First-principles data

r2SCAN with HSE06 band edges + a polaron self-interaction correction gives Ca on Ga's site in GaAl7N8 (Cm) (an ordered alloy) (remark: this method missed its lab check on levels) a zero-phonon line energy E_ZPL for capture of an electron by the defect with charge 0 of 3.81 eV, a relaxation energy for electron capture in charge state 0 of 0.70 eV, a mean phonon energy ħω for electron capture at q = 0 of 74 meV, a lower-bound Huang-Rhys factor for capture of an electron by the defect with charge 0 of 9.5, a classical activation energy for non-radiative electron capture by a centre of charge 0 of 3.42 eV and a spectral width of the emission at T = 300 K (e⁻ capture, initial q = 0) of 0.57 eV. r2SCAN with HSE06 band edges predicts that a Mo dopant on an In site in cubic ordered In0.25Al0.75P (P-43m, cubic) (alloy with an ordered atomic arrangement) has a zero-phonon line for hole capture in charge state 0 of 1.51 eV, a lattice relaxation energy for hole capture by the 0 charge state of 0.22 eV, a mean phonon energy of the q → q + 1 hole-capture transition with q = 0 of 39 meV, a lower-bound Huang-Rhys factor for capture of a hole by the defect with charge 0 of 5.7, a classical activation energy for non-radiative capture of a hole by the defect with charge 0 of 1.90 eV and a full width at half maximum of the emission band at 300 K for hole capture at charge 0 of 0.27 eV. DFT-HSE06 gives Pt on Cd's site in zinc-blende CdS (F-43m) a zero-phonon line energy E_ZPL for capture of an electron by the defect with charge +1 of 1.26 eV, a relaxation energy for electron capture in charge state +1 of 0.25 eV, a mean phonon energy ħω for electron capture at q = +1 of 37 meV, a classical activation energy for non-radiative electron capture by a centre of charge +1 of 1.00 eV, a luminescence peak if a centre of charge +1 captures an electron radiatively of 1.01 eV and a spectral width of the emission at T = 300 K (e⁻ capture, initial q = +1) of 0.29 eV. DFT-HSE06 gives Pd on Hf's site in 1T-HfS2 (P-3m1) (remark: a lower state may be missing) a zero-phonon line for hole capture in charge state -1 of 1.19 eV, a lattice relaxation energy for hole capture by the -1 charge state of 0.65 eV, a mean phonon energy of the q → q + 1 hole-capture transition with q = -1 of 26 meV, a lower-bound Huang-Rhys factor for capture of a hole by the defect with charge -1 of 24.8, a classical activation energy for non-radiative capture of a hole by the defect with charge -1 of 0.11 eV and a PL peak position for radiative hole capture by the -1 charge state of 0.54 eV. DFT-HSE06 predicts that a Mn interstitial defect in α-AlF3 (R-3c, rhombohedral) (remark: a lower state may be missing; this method missed its lab check on levels) has a zero-phonon line for hole capture in charge state +1 of 7.79 eV, a lattice relaxation energy for hole capture by the +1 charge state of 1.54 eV, a mean phonon energy of the q → q + 1 hole-capture transition with q = +1 of 64 meV, a lower-bound Huang-Rhys factor for capture of a hole by the defect with charge +1 of 24.1, a classical activation energy for non-radiative capture of a hole by the defect with charge +1 of 6.37 eV and a PL peak position for radiative hole capture by the +1 charge state of 6.25 eV. r2SCAN+rVV10 with HSE06 band edges predicts that Ba on Al's site in GaAlSb2 (P-4m2) (an ordered alloy) (remark: this method missed its lab check on levels) has a zero-phonon line energy E_ZPL for capture of an electron by the defect with charge 0 of 0.57 eV and a relaxation energy for electron capture in charge state 0 of 0.29 eV. DD-RSH-CAM gives a Pd dopant on an Al site in MgAl2O4 spinel (Fd-3m, cubic) a zero-phonon line for hole capture in charge state -1 of 4.62 eV, a lattice relaxation energy for hole capture by the -1 charge state of 1.61 eV, a mean phonon energy of the q → q + 1 hole-capture transition with q = -1 of 69 meV, a lower-bound Huang-Rhys factor for capture of a hole by the defect with charge -1 of 23.4, a classical activation energy for non-radiative capture of a hole by the defect with charge -1 of 1.40 eV and a PL peak position for radiative hole capture by the -1 charge state of 3.01 eV. r2SCAN+rVV10 with HSE06 band edges gives an As interstitial defect in B1 PbSe (remark: a lower state may be missing; this method missed its lab check on levels) a zero-phonon line energy E_ZPL for capture of an electron by the defect with charge 0 of 0.38 eV, a relaxation energy for electron capture in charge state 0 of 0.15 eV, a mean phonon energy ħω for electron capture at q = 0 of 13 meV, a lower-bound Huang-Rhys factor for capture of an electron by the defect with charge 0 of 11.5, a classical activation energy for non-radiative electron capture by a centre of charge 0 of 0.08 eV and a spectral width of the emission at T = 300 K (e⁻ capture, initial q = 0) of 0.21 eV. DFT-HSE06 gives a Fe dopant on a Mo site in 2H-MoSe2 (remark: a charge may not be stable; this method missed its lab check on levels) a zero-phonon line for hole capture in charge state -1 of 0.78 eV. r2SCAN with HSE06 band edges gives Hf on Al's site in luzonite Ga3AlAs4 (P-43m) (an ordered alloy) (remark: this method missed its lab check on levels) a zero-phonon line for hole capture in charge state 0 of 1.39 eV, a lattice relaxation energy for hole capture by the 0 charge state of 0.06 eV and a full width at half maximum of the emission band at 300 K for hole capture at charge 0 of 0.14 eV. DD-RSH-CAM predicts that a Ba dopant on a Zn site in zinc-blende ZnS (F-43m, cubic) (remark: a charge may not be stable) has a zero-phonon line energy E_ZPL for capture of an electron by the defect with charge +1 of 3.40 eV, a relaxation energy for electron capture in charge state +1 of 0.73 eV, a mean phonon energy ħω for electron capture at q = +1 of 27 meV, a lower-bound Huang-Rhys factor for capture of an electron by the defect with charge +1 of 27.0, a classical activation energy for non-radiative electron capture by a centre of charge +1 of 2.44 eV and a luminescence peak if a centre of charge +1 captures an electron radiatively of 2.67 eV. r2SCAN with HSE06 band edges predicts that a Ni dopant on an Al site in cubic ordered AlSb0.125As0.875 (F-43m, cubic) (ordered alloy, 16e, local environment 3As+1Sb, average bond 2.49 Å) (remark: this method missed its lab check on levels) has a zero-phonon line energy E_ZPL for capture of an electron by the defect with charge 0 of 0.90 eV, a relaxation energy for electron capture in charge state 0 of 0.15 eV, a mean phonon energy ħω for electron capture at q = 0 of 36 meV, a lower-bound Huang-Rhys factor for capture of an electron by the defect with charge 0 of 4.1, a classical activation energy for non-radiative electron capture by a centre of charge 0 of 0.97 eV and a spectral width of the emission at T = 300 K (e⁻ capture, initial q = 0) of 0.22 eV.